DFT results

We ran r²SCAN-D4//rev-vdW-DF2 on solid Pd(C9H5F5NO)2 (C9H5F5NO has SMILES [O-]C(=Cc1ccccn1)C(F)(F)C(F)(F)F) (P21/c phase, molecular solid, 2 formula units in each primitive cell) (remark: the same calculation in rev-vdW-DF2 missed its lab check on differences between like compounds) and found that its static sublimation energy without vibrational contributions is 154.4 kJ/mol, its sublimation enthalpy at 298 K from the static energy with a −2RT correction is 149.4 kJ/mol and its change in D4 dispersion energy on sublimation (static, gas minus crystal) is 97.5 kJ/mol. We ran rev-vdW-DF2 on solid In(CH2tBu)2(acac) (CH2tBu has SMILES CC(C)(C)[CH2-]) (P1̄ phase, molecular solid, 2 formula units in each primitive cell) (remark: this method missed its lab check on differences between like compounds; this functional's sublimation energies depend on the pseudopotentials) and found that its static sublimation energy without vibrational contributions is 122.0 kJ/mol, its sublimation enthalpy ΔH_sub at 298 K is 117.1 kJ/mol, its E_coh (relative to isolated molecules at the in-crystal geometry) is 132.7 kJ/mol and its negative of the monomer deformation energy in the crystal (−E_def) is -10.7 kJ/mol.